Calculated properties

With PBEsol ΔSCF on HSE06 geometries, we obtain for a Hf atom (bonded to 6 O at 2.02 to 2.81 Å; 3.1 Å from the defect's centre; 1.1 Å into the monoclinic HfO2 from the interface) at an O vacancy (charge -2; 3.4 Å into the monoclinic HfO2 from the interface) in a stack of monoclinic HfO2(001) film on an amorphous SiO2 substrate (remark: atoms' shifts narrowly missed their lab check; one small model of the interface; the frozen core made Hf's shifts 21% too large in test molecules) a Hf 4f XPS peak shift on the binding-energy scale, measured from the mean position inside the defect-free monoclinic-phase HfO2 of -1.24 eV, a Hf 4f ΔBE, initial-state part (ref. mean line inside defect-free m-HfO2) of -0.62 eV and a Hf 4f core-level shift due to final-state effects, taking as reference the mean line inside the defect-free monoclinic HfO2 layer of -0.62 eV. Calculations on a Hf–Hf defect pair (Hf_{Si}–Hf_{Si}) in beta-Si3N4 (charge -2, atom: Hf with 5 N at 1.99 to 2.90 Å, part of the defect) with HSE06 ΔSCF on r2SCAN geometries (remark: such values missed their lab check, which had only other elements; the frozen core may make Hf's shifts 10 to 20% too large) yield a Hf 4f core-level shift with respect to Hf_Si in the 0 charge state of -2.10 eV.